UMnC₂ [Pnma] / GGA-PBE / volume: 11.4 Å3/atom
Ba₂U₂ZrO₁₀ [I4/mmm], spin-unpolarized / r²SCAN+U / volume: 14.8 Å3/atom